DFT results

BeCN2 (I-42d) (biaxially strained by +0.75% in the (001) plane) was studied in DFT-PBEsol, where its reciprocal of the direction-averaged inverse hole effective mass equals 1.695 m₀, its strain energy per atom equals 0.266 meV per atom and its mean in-plane normal stress in the tension-positive convention equals 0.835 GPa.

Within DFT-PBEsol, Ruddlesden-Popper Sr2TiO4 (I4/mmm) (+0.5% biaxial strain in the (001) plane) is found to have a reciprocal of the direction-averaged inverse hole effective mass of 1.452 m₀, a strain energy per atom of 0.476 meV per atom and a mean in-plane normal stress in the tension-positive convention of 1.337 GPa.

Within rev-vdW-DF2, CS2 (P42/mnm) (remark: doubtful) is found to have a reciprocal of the direction-averaged inverse hole effective mass of 1.135 m₀.

SbGaO3 (Cm) was studied in LDA (VWN) (remark: doubtful), where its reciprocal of the direction-averaged inverse hole effective mass equals 1.487 m₀.

Within r²SCAN+rVV10, B2PAs (I-42d) (+0.8% uniaxial strain along [001]) is found to have a reciprocal of the direction-averaged inverse hole effective mass of 0.254 m₀, a strain energy per atom of 0.718 meV per atom and a stress along the uniaxial loading direction (positive for tension) of 2.396 GPa.

Within DFT-r2SCAN, LuAgO2 (P63/mmc) ([0001]–[1-100] shear strain: +3.38%) (remark: doubtful) is found to have a reciprocal of the direction-averaged inverse hole effective mass of 1.379 m₀.

Within DFT-r2SCAN, pyrite-type GeN2 (Pa-3) (biaxially strained by -1% in the (001) plane) is found to have a reciprocal of the direction-averaged inverse hole effective mass of 0.509 m₀, a strain energy per atom of 3.786 meV per atom and a mean in-plane normal stress in the tension-positive convention of -6.665 GPa.

MgCu2SiSe4 (Pmn21) (uniaxial strain ∥ [010]: +0.5%) was studied in DFT-r2SCAN, where its reciprocal of the direction-averaged inverse hole effective mass equals 0.538 m₀, its strain energy per atom equals 0.097 meV per atom and its stress along the uniaxial loading direction (positive for tension) equals 0.327 GPa.